DFT results

MoSi2N4/Bi2Te3 bilayer
functional: r2SCAN+rVV10 with HSE06 band edges
remark: this method failed a lab check: barrier for holes
barrier height for holes going from Bi2Te3 to MoSi2N4: 0.387 eV